{"formula": "monoclinic Tl3PmSm2S6", "sg": "C2/m", "xc": "r2SCAN+rVV10", "heat of formation [eV/atom]": -1.70}
{"formula": "tetragonal Y3MgPt12", "sg": "P4/mmm", "xc": "r2SCAN meta-GGA", "heat of formation [eV/atom]": -0.94}
{"formula": "monoclinic Cs3UPu2S6", "sg": "C2/m", "xc": "r2SCAN+rVV10", "heat of formation [eV/atom]": -1.90}
{"formula": "orthorhombic La2Pd5Sn3", "sg": "Ibam", "xc": "r2SCAN meta-GGA", "heat of formation [eV/atom]": -0.80}
{"formula": "rhombohedral Bi2CdZrO6", "sg": "R3", "xc": "r2SCAN meta-GGA", "heat of formation [eV/atom]": -1.97}
{"formula": "orthorhombic Ti3NiRh2GaAl2", "sg": "Amm2", "xc": "r2SCAN meta-GGA", "heat of formation [eV/atom]": -0.76}
{"formula": "triclinic P2N7H12Br", "sg": "P-1", "xc": "r2SCAN+rVV10", "heat of formation [eV/atom]": -0.49}
{"formula": "tetragonal La3Zn", "sg": "P4/mmm", "xc": "r2SCAN meta-GGA", "heat of formation [eV/atom]": -0.19}